DFT results

Compound & System & Functional & Remark & Interlayer electrostatic potential difference (top minus bottom, averaged over each layer's atoms) [mV] \\
\hline
a bilayer of PtSSe (Se-Pt-S from the bottom) on PtSSe (S-Pt-Se from the bottom) in AbC AcB stacking & sites lettered from the bottom, anions in capitals & HSE06 on r²SCAN+rVV10 geometries & not checked against measurements & 70.9 \\
a bilayer of GaSe-type Ga2SSe (S-Ga-Ga-Se from the bottom) on GaSe-type Ga2SSe (Se-Ga-Ga-S from the bottom) in AbbA BccB stacking & sites lettered from the bottom, anions in capitals & rev-vdW-DF2 with spin-orbit coupling & not checked against measurements & -9.4 \\